Computed values

r2SCAN+rVV10 gives the ligand transfer F* + AlCl(CH3)2 → CH3* + AlFCl(CH3), which hands CH3 to a top In atom (originally bonded to 6 F) on InF3(01-12) (1.17 nm² cell) (remark: not checked against measurements) an initial-state adsorption energy E_ads (negative values indicate binding) of -2.19 eV, a reaction energy from the separated reactants to the separated products of -0.32 eV, a reaction energy from the separated reactants to the adsorbed products, before desorption of -2.17 eV and an E_des of the gaseous product of 1.84 eV.

ωB97M-V without VV10//ωB97X-D3(BJ) predicts that gaseous AlMe2(O2CH) (name: (formato)dimethylaluminium) (remark: not checked against measurements) has an isotropic static electronic polarizability of 9.82 Å³.

PBEsol on rescaled r2SCAN geometries gives a suspended (100)-oriented film, 1.11 nm in thickness, of orthorhombic IrSi (iridium monosilicide) [Pnma] (12 atomic planes, Si termination top and bottom, bulk-truncated d_12(Si–Ir) = 1.00 Å, 300 K, I ∥ [010]) (remark: not checked against measurements) a width-normalized ballistic conductance of 8.91 G₀/nm, a Sharvin conductance per unit cross section G_Sh/A of 0.624 ×10¹⁵ S/m², a ballistic G/A as a fraction of the bulk value of 0.901 and a conductivity relative to bulk at the same constant relaxation time of 0.641.

PBEsol + Boltzmann transport gives tetragonal Ni2B (dinickel boride) [I4/mcm] (remark: the same calculation in r2SCAN missed its lab check) a phonon-limited electrical resistivity along a at 295 K of 9.43 micro-ohm cm, a ρ_c(295 K), phonon-limited of 5.98 micro-ohm cm and a phonon-limited electrical resistivity at 295 K, averaged over directions of 7.91 micro-ohm cm.

r2SCAN+rVV10 predicts that Hf0.5Zr0.5O2 in the tetragonal P42/nmc structure with Al replacing 6.25% of the cations, charge-balanced by vacancies on 1.56% of the O sites (on a (001) polar-phase template at 0% epitaxial strain, in its own energetically favored orientation, one Hf15Zr15Al2O63 quasirandom configuration) (remark: the tetragonal cell is distorted, and is tetragonal only on average) has a volume per cation of 33.26 Å³ and a (σ_xx + σ_yy)/2 with z along the plane normal, tensile positive of -0.2 GPa.

r²SCAN predicts that interstitial Al in amorphous Pd80Si20 (optimized from starting points in the largest free-volume pockets, avg. over sites) (remark: not checked against measurements; a learned potential made the glass; other atoms move most in some hops) has a formation energy of the saddle-point configuration of the lowest-barrier hop, with μ_Al = E(bulk Al) of -0.73 eV.

B3LYP-D4/C-PCM predicts that the fifth intermediate in the aqueous cleavage of the Si-N bond of Si(NH2)3-NHSiH3 (a cluster model of silicon nitride) by HF with HCl (3 further explicit waters, etchant at 1 mol/L, its parts already together, associative path; at this point: adduct) has a silicon–nitrogen separation along the bond to the leaving group of 1.970 Å.

r²SCAN gives a Zn atom (bonded to 4 O; 2.57 Å from the defect) at interstitial H (charge -1; as a hydroxyl; nearest metals Zn at 2.5 Å, Ga at 2.6 Å, Zn at 2.6 Å, Zn at 2.6 Å and Zn at 2.6 Å) in amorphous ternary oxide containing gallium and zinc in a mole ratio of 1 to 1 (remark: not checked against measurements; a learned potential made the glass; it may ionize in a larger cell; metals trap two of the electrons, and in HSE06 such forms are almost never as stable as charge +1; includes a lasting rearrangement of the glass; without the cell's charged background, about 0.2 eV higher per unit of positive charge; with the core hole its sign may differ) a Zn 1s XPS binding energy shift (initial-state approximation) referenced to the mean of all Zn sites in the defect-free film of 0.20 eV and an initial-state chemical shift of the Zn 1s XPS binding energy from the same atom's defect-free value of -0.16 eV.

HSE predicts that N-vacancy defect near the interface between Si4O5N2 and Si(001) (a-Si4O5N2, 3.4 Å from interface 1, 3-Si-bonded site, E_F at Si VBM, chemical potential from the N2 molecule) (remark: one site in one model; the defect moves or rebonds away from this site; includes a wider rearrangement of the stack; not checked against measurements) has a formation energy (q = +1) of 2.44 eV.

transition-state theory on rev-vdW-DF2//r2SCAN+rVV10 gives the reaction SiH2Cl* → SiH2* + Cl* (decomposition of an adsorbed fragment; the group's Cl moves to a surface Si atom that is three or more bonds from its site, and its Si atom bonds to a surface Si atom that is two bonds from its site) at the two atoms of one dimer (Si-SiH2Cl and Si-Cl) on otherwise clean Si(001)-2×1 under −1.5% in-plane strain (slab model with a 2.29 nm² lateral cell) (remark: r2SCAN+rVV10 missed its lab check on barriers; a state with two lone dangling bonds may have a lower, spin-polarized form) a log10 of the rate constant in s⁻¹ at 400 °C of 8.0, a log10 of the rate constant in s⁻¹ at 600 °C of 8.8, a log10 of the rate constant in s⁻¹ at 800 °C of 9.4 and a log10 of the rate constant in s⁻¹ at 1000 °C of 9.8.

LAK on r2SCAN geometries predicts that an O atom (bonded to 2 In and 2 Zn; 3.94 Å from the defect) at interstitial H (charge -1; as H on metal; nearest metals Zn at 1.7 Å, In at 1.9 Å, Zn at 2.5 Å, Ga at 3.0 Å and In at 3.1 Å) in amorphous indium gallium zinc oxide with an atomic ratio of In:Ga:Zn = 3:1:1 (remark: such values missed their lab check; a learned potential made the glass; usually not the lowest form at this charge) has a ¹⁷O QCC (C_Q) of -2.13 MHz.

LAK ΔSCF on r2SCAN geometries gives an O atom (bonded to 1 Al at 2.00 Å, 2 W at 2.12 to 2.33 Å and 1 Hf at 2.28 Å; bonded to the added Al; 1.8 Å into the monoclinic HfO2(010) from the electrode's outer plane) at Al on Hf's site (3.0 Å into the monoclinic HfO2(010) from the electrode's outer plane) in a stack of W(110)–monoclinic HfO2(010)–W(110) junction with O added at an areal density of 5.6 nm⁻² (remark: atoms' shifts narrowly missed their lab check; one small model of the interface) an E_B(O 1s, with defect) − E_B(O 1s, same atom without defect) of -0.41 eV.